r2SCAN and r2SCAN+rVV10 run on Ag2CdSiSe4 in I-42m (remark: signs depend on the cell's orientation) finished: r63 (ionic) = 1.17 pm/V, r41 (ionic) = 0.82 pm/V
r2SCAN+rVV10 run on Rb4CaBr6 in R-3c, rhombohedral finished: ω_max = 224 cm-1, highest longitudinal-optic mode frequency at the Brillouin zone centre = 224 cm-1, average phonon wavenumber = 88 cm-1, T_D derived from the average phonon frequency = 168 K, largest phonon band gap = 65 cm-1, zero-point energy = 16.3 meV/atom
r2SCAN run on Bi2Ge2O7 in C2/m (remark: without LO-TO splitting) finished: maximum zone-center phonon frequency (no LO-TO splitting) = 909 cm-1
HSE06 with spin–orbit coupling run on LaAsP4 in P21/m, electrons finished: peak thermoelectric power factor per relaxation time at 300 K = 3.0 ×10¹⁰ W/(m K² s), peak thermoelectric power factor per relaxation time at 600 K = 10 ×10¹⁰ W/(m K² s), peak thermoelectric power factor per relaxation time at 900 K = 20 ×10¹⁰ W/(m K² s)
HSE06 with spin–orbit coupling run on Cd3BeSe4 in P-43m, holes finished: Seebeck coefficient (1e+18 cm⁻³ doping, 900 K) = 746 μV K⁻¹, Seebeck coefficient (1e+19 cm⁻³ doping, 900 K) = 547 μV K⁻¹, Seebeck coefficient (1e+20 cm⁻³ doping, 900 K) = 352 μV K⁻¹, Seebeck coefficient (1e+21 cm⁻³ doping, 900 K) = 175 μV K⁻¹
r2SCAN+U run on Fe2P2O7 in P-1, triclinic finished: formation energy per atom = -2.23 eV/atom
r2SCAN+rVV10 run on C11H6Li2N6O in Ima2, orthorhombic (remark: has imaginary modes; without LO-TO splitting) finished: maximum zone-center phonon frequency (no LO-TO splitting) = 3172 cm-1
r2SCAN+rVV10 run on Ba2CaAl2P4 in C2/m, monoclinic finished: formation energy per atom = -1.19 eV/atom
r2SCAN with spin–orbit coupling run on Cu3NbSeS3 in R3m, rhombohedral, n-type carriers finished: Seebeck coefficient (1e+18 cm⁻³ doping, 600 K) = -706 μV K⁻¹, Seebeck coefficient (1e+19 cm⁻³ doping, 600 K) = -507 μV K⁻¹, Seebeck coefficient (1e+20 cm⁻³ doping, 600 K) = -311 μV K⁻¹, Seebeck coefficient (1e+21 cm⁻³ doping, 600 K) = -128 μV K⁻¹
r2SCAN+rVV10 run on ordered Mg0.5Hg0.5Se in R3m, rhombohedral finished: average on-site IFC (Mg) = 93 N/m, average on-site IFC (Hg) = 72 N/m, average on-site IFC (Se) = 111 N/m
r2SCAN run on ScNi5 in P6/mmm, hexagonal finished: most intense Raman peak = 179 cm-1
r2SCAN with spin–orbit coupling run on CuNb3O8 in P21/c, monoclinic, holes (remark: The undoped crystal's own electrons and holes change the coefficient by 10 μV/K or more up to 10¹⁹ per cm³ at 600 K and up to 10²⁰ at 900 K, and the second set's often at heavier doping and lower temperature too. Those values, of which some even have their sign reversed, hang on the gap, and on giving electrons and holes the same relaxation time. r2SCAN usually makes a gap too narrow. HSE06 gives these bands a gap of 1.76 eV; The holes are so heavy that they may hop rather than move in bands, which the calculation assumes) finished: Seebeck coefficient (1e+18 cm⁻³ doping, 600 K) = 324 μV K⁻¹, Seebeck coefficient (1e+19 cm⁻³ doping, 600 K) = 584 μV K⁻¹, Seebeck coefficient (1e+20 cm⁻³ doping, 600 K) = 396 μV K⁻¹, Seebeck coefficient (1e+21 cm⁻³ doping, 600 K) = 196 μV K⁻¹
r2SCAN run on SrAlIO6 in P-31c, trigonal (remark: without LO-TO splitting) finished: maximum zone-center phonon frequency (no LO-TO splitting) = 790 cm-1
r2SCAN run on Pt5InSi in P4/mmm, tetragonal finished: dimensionless electron–phonon coupling (EPC) strength λ = 0.30, Σλ_ν/λ for the three lowest phonon branches (ν = 1–3) = 33 %, SC transition temperature (Tc) = 0.00 K, anisotropic superconducting transition temperature = 0.00 K, renormalized Sommerfeld coefficient γ_0(1 + λ_ep) = 9.5 mJ/(K² mol of formula units), total DOS at the Fermi level (both spins) = 0.44 per eV per atom
r2SCAN run on YbMgNiH4 in P213, cubic finished: vibrational frequency with the highest IR intensity = 1495 cm-1, I_IR of the strongest band = 1384 km/mol, infrared intensity sum = 4962 km/mol, highest polar LO phonon frequency = 1587 cm-1
r2SCAN+rVV10 run on C4H7ClN2Na2O4S in Imma, orthorhombic finished: average phonon frequency of the Cl atoms = 152 cm-1
r2SCAN with spin–orbit coupling run on ordered Sc0.25Ga0.75N in Cm, monoclinic, n-type carriers finished: Seebeck coefficient (1e+18 cm⁻³ doping, 900 K) = -446 μV K⁻¹, Seebeck coefficient (1e+19 cm⁻³ doping, 900 K) = -253 μV K⁻¹, Seebeck coefficient (1e+20 cm⁻³ doping, 900 K) = -96 μV K⁻¹
r2SCAN+rVV10 run on PtSnS4 in P2/m, monoclinic (remark: without LO-TO splitting) finished: maximum zone-center phonon frequency (no LO-TO splitting) = 342 cm-1
r2SCAN with spin–orbit coupling run on YTaO4 in P21/c, monoclinic, holes finished: Seebeck coefficient (1e+18 cm⁻³ doping, 900 K) = 880 μV K⁻¹, Seebeck coefficient (1e+19 cm⁻³ doping, 900 K) = 682 μV K⁻¹, Seebeck coefficient (1e+20 cm⁻³ doping, 900 K) = 483 μV K⁻¹, Seebeck coefficient (1e+21 cm⁻³ doping, 900 K) = 287 μV K⁻¹
r2SCAN+U run on perovskite TbCrO3, temperature: 300 K finished: frequency ω at which the normalized cumulative κ_L of 100 nm grains reaches 50% = 79 cm-1, frequency ω at which the normalized cumulative κ_L of 100 nm grains reaches 90% = 295 cm-1
r2SCAN run on Lu6WO12 in R-3, rhombohedral, temperature: 300 K finished: frequency ω at which the normalized cumulative κ_L of 100 nm grains reaches 50% = 59 cm-1, frequency ω at which the normalized cumulative κ_L of 100 nm grains reaches 90% = 246 cm-1
r2SCAN+rVV10 run on HfSeS in P3m1, trigonal finished: energy above hull (E_hull) = 2 meV/atom, crystal binding energy relative to isolated atoms = 5.83 eV/atom, volumetric mass density = 6.74 g/cm^3, formation energy with SOC = -1.671 eV/atom
HSE06 run on CsNdTe2 in R-3m, rhombohedral, holes finished: Seebeck coefficient (1e+18 cm⁻³ doping, 600 K) = 596 μV K⁻¹, Seebeck coefficient (1e+19 cm⁻³ doping, 600 K) = 398 μV K⁻¹, Seebeck coefficient (1e+20 cm⁻³ doping, 600 K) = 208 μV K⁻¹, Seebeck coefficient (1e+21 cm⁻³ doping, 600 K) = 61 μV K⁻¹
r2SCAN with spin–orbit coupling run on KAuSe in Cmcm, orthorhombic, n-type carriers finished: peak thermoelectric power factor per relaxation time at 300 K for a thermopower magnitude of 100 μV/K or more = 5.6 ×10¹⁰ W/(m K² s), peak thermoelectric power factor per relaxation time at 600 K for a thermopower magnitude of 100 μV/K or more = 19 ×10¹⁰ W/(m K² s)